DFT results

Within PBE0@PBE, the (112̄0) MgBeSe₂ surface in P3m1 (9.7 Å film) is found to have a valence band maximum below the vacuum level of 6.8 eV.
Within r2SCAN, the (010) wolframite-type MgMoO₄ surface (5.7 Å film) is found to have a valence band maximum below the vacuum level of 7.4 eV.
Within r2SCAN, the (110) surface of CsRbBr2F2 in I4mm (11.8 Å film) is found to have a valence band maximum below the vacuum level of 6.0 eV.
An atomically thin sheet of AsSeCl in C2/m (1 layer) was studied in EV93, where its valence band maximum below the vacuum level equals 5.6 eV.
Within PBEsol, the (100) Cu₂SiSSe₂ surface in Cmc2₁ (17.0 Å film) is found to have a valence band maximum below the vacuum level of 4.9 eV.
Within HSE06, the (010) Ba₂AlSiP surface in P2₁/m (4.3 Å film) is found to have a valence band maximum below the vacuum level of 2.2 eV.
Within HSE12, the (110) ScCuSnS₃ surface in Cmc2₁ (3.6 Å film) is found to have a valence band maximum below the vacuum level of 5.8 eV.
Within LDA, a (010) film of TlF (about 9 Å thick, with Cs for the outermost Tl) is found to have a valence band maximum below the vacuum level of 4.6 eV.